When In2Al2P3Sb (space group Cm) is calculated with DFT-HSE06, the mean In-site bond distance (CN = 4) is 2.634 angstrom. We ran MS-PBEl on Al8C2S7O (space group #8) and found that its theoretical smallest direct gap is 2.693 eV.